DFT results

[r²SCAN + T-matrix and Boltzmann transport] diamond (carbon), substitutional W dopant, off-centre W configuration, q = +2, n_def = 1 × 10^20 cm^-3, phonon–electron scattering omitted (remark: this method missed its lab check on dopants that give free carriers): mode-averaged phonon scattering rate at 4 THz due solely to defect-induced mass disorder = 26 ns⁻¹, mode-averaged phonon scattering rate at 6 THz due solely to defect-induced mass disorder = 1400 ns⁻¹, mode-averaged phonon scattering rate at 8 THz due solely to defect-induced mass disorder = 240 ns⁻¹, mode-averaged phonon scattering rate at 12 THz due solely to defect-induced mass disorder = 75 ns⁻¹, mode-averaged phonon scattering rate at 16 THz due solely to defect-induced mass disorder = 54 ns⁻¹, mode-averaged phonon scattering rate at 24 THz due solely to defect-induced mass disorder = 76 ns⁻¹
[r²SCAN + T-matrix and Boltzmann transport] indium gallium zinc oxide [R3m, #160], Zn-site Pb, ordered approximant, net defect charge +2 e, 1×10²⁶ defects/m³, e-ph scattering omitted (remark: this method missed its lab check on dopants that give free carriers; the real, disordered material conducts heat much less well): mode-averaged phonon scattering rate at 0.5 THz due solely to defect-induced mass disorder = 0.027 ns⁻¹, mode-averaged phonon scattering rate at 1 THz due solely to defect-induced mass disorder = 0.61 ns⁻¹, mode-averaged phonon scattering rate at 1.5 THz due solely to defect-induced mass disorder = 6.5 ns⁻¹, mode-averaged phonon scattering rate at 2 THz due solely to defect-induced mass disorder = 86 ns⁻¹, mode-averaged phonon scattering rate at 3 THz due solely to defect-induced mass disorder = 42 ns⁻¹, mode-averaged phonon scattering rate at 4 THz due solely to defect-induced mass disorder = 44 ns⁻¹
[PBEsol (partly with r²SCAN force constants) + T-matrix and Boltzmann transport] monoclinic hafnium oxide, Hf-site Ni, defect charge -2, spin moment 2 μB, concentration 1·10²⁰ cm⁻³, neglecting scattering by free electrons and holes (remark: the same calculation in r2SCAN missed its lab check on dopants that give free carriers; leaves out scattering by the defect's spin or reorientation; the host's anharmonic force constants fit less well than usual): mode-averaged phonon scattering rate at 1.5 THz due solely to defect-induced mass disorder = 0.51 ns⁻¹, mode-averaged phonon scattering rate at 2 THz due solely to defect-induced mass disorder = 1.6 ns⁻¹, mode-averaged phonon scattering rate at 3 THz due solely to defect-induced mass disorder = 9.5 ns⁻¹, mode-averaged phonon scattering rate at 4 THz due solely to defect-induced mass disorder = 34 ns⁻¹, mode-averaged phonon scattering rate at 6 THz due solely to defect-induced mass disorder = 48 ns⁻¹, mode-averaged phonon scattering rate at 8 THz due solely to defect-induced mass disorder = 38 ns⁻¹
[r²SCAN + T-matrix and Boltzmann transport] rock-salt magnesium oxide, Mg-site vanadium, defect charge +1, spin moment 2 μB, concentration 1·10²⁰ cm⁻³, neglecting scattering by free electrons and holes (remark: this method missed its lab check on dopants that give free carriers; leaves out scattering by the defect's spin or reorientation): mode-averaged phonon scattering rate at 2 THz due solely to defect-induced mass disorder = 0.12 ns⁻¹, mode-averaged phonon scattering rate at 3 THz due solely to defect-induced mass disorder = 0.80 ns⁻¹, mode-averaged phonon scattering rate at 4 THz due solely to defect-induced mass disorder = 3.8 ns⁻¹, mode-averaged phonon scattering rate at 6 THz due solely to defect-induced mass disorder = 77 ns⁻¹, mode-averaged phonon scattering rate at 8 THz due solely to defect-induced mass disorder = 47 ns⁻¹, mode-averaged phonon scattering rate at 12 THz due solely to defect-induced mass disorder = 16 ns⁻¹
[HSE06 (partly with r²SCAN force constants) + T-matrix and Boltzmann transport] β-silicon carbide, C-site Cu, charge q = 0, 2S = 3, n_def = 1×10²⁰ cm⁻³ (remark: the same calculation in r2SCAN missed its lab check; leaves out scattering by the defect's spin or reorientation; from a small supercell, whose images affect the defect strongly): mode-averaged phonon scattering rate at 2 THz due solely to defect-induced mass disorder = 0.25 ns⁻¹, mode-averaged phonon scattering rate at 3 THz due solely to defect-induced mass disorder = 1.6 ns⁻¹, mode-averaged phonon scattering rate at 4 THz due solely to defect-induced mass disorder = 7.1 ns⁻¹, mode-averaged phonon scattering rate at 6 THz due solely to defect-induced mass disorder = 110 ns⁻¹, mode-averaged phonon scattering rate at 8 THz due solely to defect-induced mass disorder = 120 ns⁻¹, mode-averaged phonon scattering rate at 12 THz due solely to defect-induced mass disorder = 51 ns⁻¹
[HSE06 (partly with r²SCAN force constants) + T-matrix and Boltzmann transport] zinc-blende GeSi [F-43m, #216], Si-site Mg, ordered host lattice, charge-neutral defect with 2 unpaired electron spins, N_defect = 1 x 10^20 cm^-3 (remark: the same calculation in r2SCAN missed its lab check; leaves out scattering by the defect's spin or reorientation; the change in the bonds probably reaches beyond the atoms calculated; rough, as its electronic state depends on the k-points; the real, disordered material conducts heat much less well): mode-averaged phonon scattering rate at 0.5 THz due solely to defect-induced mass disorder = 2.5e-05 ns⁻¹, mode-averaged phonon scattering rate at 1 THz due solely to defect-induced mass disorder = 0.00043 ns⁻¹, mode-averaged phonon scattering rate at 1.5 THz due solely to defect-induced mass disorder = 0.0024 ns⁻¹, mode-averaged phonon scattering rate at 2 THz due solely to defect-induced mass disorder = 0.0097 ns⁻¹, mode-averaged phonon scattering rate at 3 THz due solely to defect-induced mass disorder = 0.12 ns⁻¹, mode-averaged phonon scattering rate at 4 THz due solely to defect-induced mass disorder = 0.15 ns⁻¹
[PBEsol (partly with r²SCAN force constants) + T-matrix and Boltzmann transport] cubic aluminum antimonide, Sb-site O, off-centre O configuration, q = +1, n_def = 1 × 10^20 cm^-3, phonon–electron scattering omitted (remark: the same calculation in r2SCAN missed its lab check on dopants that give free carriers): mode-averaged phonon scattering rate at 0.5 THz due solely to defect-induced mass disorder = 0.059 ns⁻¹, mode-averaged phonon scattering rate at 1 THz due solely to defect-induced mass disorder = 0.96 ns⁻¹, mode-averaged phonon scattering rate at 1.5 THz due solely to defect-induced mass disorder = 7.8 ns⁻¹, mode-averaged phonon scattering rate at 2 THz due solely to defect-induced mass disorder = 32 ns⁻¹, mode-averaged phonon scattering rate at 3 THz due solely to defect-induced mass disorder = 130 ns⁻¹
[r²SCAN + T-matrix and Boltzmann transport] bixbyite In2O3 [Ia-3], Bi on In's site, C2-symmetric In site, charge +2, no free-carrier scattering, 1e20 defects/cm³ (remark: this method missed its lab check on dopants that give free carriers): mode-averaged phonon scattering rate at 0.5 THz due solely to defect-induced mass disorder = 0.011 ns⁻¹, mode-averaged phonon scattering rate at 1 THz due solely to defect-induced mass disorder = 0.20 ns⁻¹, mode-averaged phonon scattering rate at 1.5 THz due solely to defect-induced mass disorder = 1.3 ns⁻¹, mode-averaged phonon scattering rate at 2 THz due solely to defect-induced mass disorder = 6.5 ns⁻¹, mode-averaged phonon scattering rate at 3 THz due solely to defect-induced mass disorder = 35 ns⁻¹, mode-averaged phonon scattering rate at 4 THz due solely to defect-induced mass disorder = 32 ns⁻¹
[PBEsol (partly with r²SCAN force constants) + T-matrix and Boltzmann transport] beta-Ga2O3 [C2/m], V on Ga's site, octahedral Ga site, charge +2, no free-carrier scattering, 1e20 defects/cm³ (remark: the same calculation in r2SCAN missed its lab check on dopants that give free carriers; the change in the bonds probably reaches beyond the atoms calculated): mode-averaged phonon scattering rate at 1.5 THz due solely to defect-induced mass disorder = 0.035 ns⁻¹, mode-averaged phonon scattering rate at 2 THz due solely to defect-induced mass disorder = 0.13 ns⁻¹, mode-averaged phonon scattering rate at 3 THz due solely to defect-induced mass disorder = 0.56 ns⁻¹, mode-averaged phonon scattering rate at 4 THz due solely to defect-induced mass disorder = 4.5 ns⁻¹, mode-averaged phonon scattering rate at 6 THz due solely to defect-induced mass disorder = 7.0 ns⁻¹
[HSE06 (partly with r²SCAN force constants) + T-matrix and Boltzmann transport] wurtzite indium nitride [P63mc, #186], In-site La, neutral defects at 1e20 cm⁻³ (remark: the same calculation in r2SCAN missed its lab check): mode-averaged phonon scattering rate at 0.5 THz due solely to defect-induced mass disorder = 0.00080 ns⁻¹, mode-averaged phonon scattering rate at 1 THz due solely to defect-induced mass disorder = 0.014 ns⁻¹, mode-averaged phonon scattering rate at 1.5 THz due solely to defect-induced mass disorder = 0.082 ns⁻¹, mode-averaged phonon scattering rate at 2 THz due solely to defect-induced mass disorder = 0.35 ns⁻¹, mode-averaged phonon scattering rate at 3 THz due solely to defect-induced mass disorder = 4.1 ns⁻¹, mode-averaged phonon scattering rate at 4 THz due solely to defect-induced mass disorder = 3.7 ns⁻¹
[HSE06 (partly with r²SCAN force constants) + T-matrix and Boltzmann transport] wurtzite aluminum nitride [P63mc, #186], Al-site Cr, charge q = 0, 2S = 3, n_def = 1×10²⁰ cm⁻³ (remark: the same calculation in r2SCAN missed its lab check; leaves out scattering by the defect's spin or reorientation; from a small supercell, whose images affect the defect strongly; the force constants are rough): mode-averaged phonon scattering rate at 2 THz due solely to defect-induced mass disorder = 0.11 ns⁻¹, mode-averaged phonon scattering rate at 3 THz due solely to defect-induced mass disorder = 0.65 ns⁻¹, mode-averaged phonon scattering rate at 4 THz due solely to defect-induced mass disorder = 2.7 ns⁻¹, mode-averaged phonon scattering rate at 6 THz due solely to defect-induced mass disorder = 37 ns⁻¹, mode-averaged phonon scattering rate at 8 THz due solely to defect-induced mass disorder = 47 ns⁻¹, mode-averaged phonon scattering rate at 12 THz due solely to defect-induced mass disorder = 37 ns⁻¹
[HSE06 (partly with r²SCAN force constants) + T-matrix and Boltzmann transport] wurtzite zinc oxide, Zn-site K, defects of charge -1 at 1 × 10²⁰ cm⁻³, no scattering by free electrons or holes (remark: the same calculation in r2SCAN missed its lab check on dopants that give free carriers; the longest shear waves are probably too slow): mode-averaged phonon scattering rate at 0.5 THz due solely to defect-induced mass disorder = 0.0017 ns⁻¹, mode-averaged phonon scattering rate at 1 THz due solely to defect-induced mass disorder = 0.025 ns⁻¹